Computed values

Q: What does SevenNet-l3i5 (machine-learned potential) give for SrMn2Sb2 (P-3m1) (biaxial ε∥ = -1%, (0001) plane) (remark: not the ground state)?
A: The lowest optical phonon at the zone centre (negative if imaginary) is 52.57 cm⁻¹.

Q: What does HSE06 give for Al2B2P3As (P3m1)?
A: The computed smallest direct gap is 1.000 eV.